Calculated properties

With PBEsol ΔSCF on r2SCAN+rVV10 geometries, we obtain for a surface Ge atom (bonded to 3 Ge, and to Hf of the adsorbate; 0.2 Å below the adsorbate-free surface's top heavy atom; one of 2 alike) beside intact adsorbed Hf(NMe2)4 on Ge(100)-p(2×2) (clean, buckled dimers) (coverage 0.78 per nm²) (remark: its lab check passed, but had no case like this; a 3p hole stands in for the 3d one) a core-level Ge 3d5/2 binding energy (from the vacuum level of the adsorbate-free surface, calibrated to one measured line) of 33.30 eV and a core-level Ge 3d5/2 binding-energy shift (relative to the substrate's own line) of -0.52 eV.